formula & symmetry & theory & remark & formation energy [eV/atom] & observed \\
\hline
MgCo6P4 & #187 & DFT (LDA) & doubtful: it includes the strain energy of another functional's geometry & -0.77 & - \\
BaCoSnTe4 & #82 & DFT-PBE & - & -0.43 & - \\
SnPbHf2O6 & #38 & DFT (LDA) & - & -2.90 & - \\
MoCoSi & #216 & PET-OMat-S (machine-learned potential) & - & -0.20 & - \\
GeBi2Te4 & I-4m2 & DFT-PBE & doubtful: it includes the strain energy of another functional's geometry & -0.05 & GeBi2Te4 (R-3m): formation enthalpy -114 kJ/mol \\
Sc2O2Se & #119 & DFT (r2SCAN) & doubtful: it includes the strain energy of another functional's geometry & -3.06 & - \\
SnGe6C & Pm & DFT-PBE & - & 0.39 & - \\
TiMn2P12 & C2/c & DFT-PBE & - & -0.42 & - \\